Q: What does HSE06@PBE give for HfSnS4 [P3m1]?
A: The theoretical widest band gap in the vicinity of the Fermi level is 2.053 eV and the theoretical highest occupied to lowest unoccupied eigenvalue gap is 2.053 eV.

Task: estimate the PBE+SOC result for a (100)-oriented surface of matlockite (PbFCl) [P4/nmm] (8.1 Å thick film).
Answer: EA 3.43 eV

Q: What does PW91 give for a (001)-oriented surface of MoSi2-type Au2Al (13.1 Å thick film)?
A: The workfunction is 4.54 eV.

Task: estimate the PET-OMat-S (machine-learned potential) result for a neutral native Se interstitial in rock-salt lead monoselenide (32-atom supercell, Pb-rich conditions).
Answer: formation energy E_f 2.96 eV

Q: What does LDA give for a (010)-oriented surface of MgZn2S3 [Cc] (5.7 Å thick film)?
A: The surface energy γ is 0.71 J/m².

Task: estimate the EAM (force field) result for a (111)-oriented surface of Al3Ag [Pm-3m] (14.1 Å thick film).
Answer: surface energy γ 0.95 J/m²

Q: What does PBE+D3(BJ) give for Bi substituting for Se (next to 3 Hf) in Hf2ZrSe6 [C2/m] (1-in-36 replacement) (remark: doubtful: the moment doesn't fit the electron count, so bands are partly filled on this k-mesh)?
A: The theoretical highest occupied to lowest unoccupied eigenvalue gap is 0.000 eV.

Task: estimate the PBE result for NbW [P2_1/m].
Answer: cell length a 2.800 angstrom, length of lattice vector b 4.558 angstrom, cell parameter along the c axis 5.377 angstrom, D_calc 13.60 g cm⁻³, average nearest-neighbour interatomic distance 2.777 angstrom and conventional-cell β 99.91 degrees